DFT results

## Pd4ZnIn3 (space group P4/mmm), (110) surface
RPBE results
remark: on (110), next to Pd
RPBE energy barrier for dissociative chemisorption of H2S(g): 0.44 eV
ETS for H2S dissociation in RPBE: 0.44 eV
DFT-RPBE energy of side-by-side H2S dissociation products: -0.22 eV

## Pd2CdIn2 (space group P-3m1, trigonal), (01-11)-oriented surface
RPBE results
remark: on (01−11), S next to In, H to Pd
RPBE energy barrier for dissociative chemisorption of H2S(g): 0.36 eV
ETS for H2S dissociation in RPBE: 0.358 eV

## gamma′-Cu3Al, (001)-oriented surface
RPBE results
remark: on (001), next to Cu
RPBE energy barrier for dissociative chemisorption of H2S(g): 0.45 eV
ETS for H2S dissociation in RPBE: 0.45 eV
DFT-RPBE energy of side-by-side H2S dissociation products: -0.55 eV

## CaNiGe2 (space group Cmcm, orthorhombic), (110)-oriented surface
the study of a molecule's splitting in DFT (RPBE, on a path from the gas that only a learned potential relaxed) results
remark: on (110)
RPBE energy barrier for dissociative chemisorption of H2S(g): 0.00 eV

## YPd2Ga (space group Pnma, orthorhombic), (101)-oriented surface
RPBE results
remark: on (101), with the saddle 0.50 eV below the gas
RPBE energy barrier for dissociative chemisorption of H2S(g): 0.00 eV